When V2SeS3 (space group C2/m) is calculated with r2SCAN+rVV10, the net magnetic moment μ is 0.34 μB/atom. When AcPuO4(OH)2 (space group P-1) is calculated with r2SCAN+U, the net magnetic moment μ is 0.00 μB/atom. We ran DFT-r2SCAN on tetragonal Mn4YCaGe4 (space group P4/mmm, #123) and found that its net magnetic moment μ is 0.00 μB/atom. We ran DFT-r2SCAN on tetragonal PuBaCsO4 (space group I4mm, #107) and found that its net magnetic moment μ is 0.00 μB/atom.